First-principles data

Co2WRu (Pmm2), m/n superlattice, m = 1, n = 1 by PBEsol+DMFT => maximum dynamically screened moment of a d shell in the paramagnetic state 0.294 μB, largest instantaneous d-shell magnetic moment 1.531 μB, quasiparticle mass enhancement 1/Z 1.403
Ba2MgCu3Sb4 (P-4m2) by DFT (PBEsol) => a 4.683 Å, cell parameter along the c axis 11.00 Å, mass per unit volume 6.724 g cm⁻³, average nearest-neighbor distance ⟨dNN⟩ 2.855 Å, average distance from Sb to its 4 nearest neighbors 2.727 Å
Pd5Sn (Cmmm) by DFT-LDA => cell volume per atom 14.9 Å³ per atom
CuRb2P (Cmcm) by HSE06 hybrid DFT => computed energy gap 1.86 eV
PdCoB2 (Pmc2_1), m/n superlattice, m = 1, n = 1 by HSE06 hybrid DFT => computed energy gap 0.00 eV
NbWSe2S2 (P3m1), m/n superlattice, m = 4, n = 4 by rev-vdW-DF2 => mean density of states in a window of roughly ±0.4 eV centred on EF 0.432 states/eV per atom
Cr8NbTaHf2 (P-4m2), m/n superlattice, m = 2, n = 2 by r2SCAN meta-GGA => formation energy 0.08 eV atom⁻¹
MoReVNbB4 (Cm), m/n superlattice, m = 1, n = 1 by PET-OMAD-S (machine-learned potential) => formation energy -0.65 eV atom⁻¹